* TaSn2PtSe8 (P3m1), S substituting for Se (site 5 of 8), 1 in 32: r2SCAN+rVV10 substitutional energy -0.07 eV
* IrCo₂Ni, (112̄0) surface slab, thickness of about 8 Å, with substitution of the outermost Co by Pt: PBEsol mean NN distance 2.398 angstrom, thickness d from the bottommost to the topmost atom 6.671 angstrom, minimum distance d_min from a substitution site to any atom in the rest of the slab 2.493 angstrom
* wadsleyite (Mg₂SiO₄): HSE06 E_f -2.89 eV per atom; vs measured: formation enthalpy = -2142 kJ/mol (β, 298 K)
* Ca₄N₂BrI (No. 166): PET-MAD-S 1.6 (machine-learned potential) lowest q = 0 optical phonon frequency ν_opt (minus sign if imaginary) 57.47 cm-1
* double perovskite La₂FeCoO₆ (112̄0) (No. 148), 10.9 Å thin film: HSE06 theoretical VBM–CBM gap 2.58 eV
* RuFeRhGa (110) (No. 216), 4.2 Å thin film: WC electronic density of states near the Fermi level (within about 0.2 eV) 1.165 states/eV per atom, spin polarisation in the vicinity of the Fermi level 18.34 %, largest atomic spin magnetic moment 2.919 μB
* MnCo₄Al₅ (110) (No. 123), 6.0 Å thin film: PBEsol mean NN distance 2.412 angstrom, distance between the top and bottom atomic planes of the slab 4.201 angstrom, min. internuclear distance 2.353 angstrom
* Mg₄PdAl, (100) surface slab, thickness of about 10 Å, with substitution of the outermost Mg by In: r2SCAN electronic density of states near the Fermi level (within about 0.2 eV) 0.370 states/eV per atom